First-principles data

| Formula | Symmetry | System | Theory | Theoretical band gap [eV] |
|---|---|---|---|---|
| Ga2 Ti3 Zr3 | #187 | - | GGA-PBEsol | 0.00 |
| TaNbPd4 | Cmmm | -1% biaxial strain in the (001) plane | HSE | 0.00 |
| Ag1 Ni1 Pd6 | #123 | uniaxial strain ∥ [001]: +1%, transverse dimensions constant | vdW-DF2 | 0.00 |
| As2 Cs1 O7 V1 | #5 | +3% (010) biaxial strain | r²SCAN | 1.05 |
| HfTi2Zn2Al2 | C2/m | +2.25% biaxial strain in the (001) plane, other dimensions held | HSE | 0.00 |
| Al1 Fe2 Ir2 Sn1 Ti2 | #115 | -1% axial strain in the [110] direction | HSE | 0.00 |
| Co3 Fe1 Mn4 | #47 | - | r²SCAN | 0.00 |
| Al4 As3 B2 N2 P1 | #1 | at a pressure of 10 GPa | HSE | 0.64 |
| Ga1 Mg1 Ni2 | #123 | - | HSE | 0.00 |
| Ag1 Cd1 Y2 | #123 | - | mBEEF | 0.00 |
| Rb2NaMnH6 | P-3m1 | - | PBEsol+DMFT | 0.89 |
| L12 TiPt<sub>3</sub> | #221 | -3% axial strain in the [110] direction | WC | 0.00 |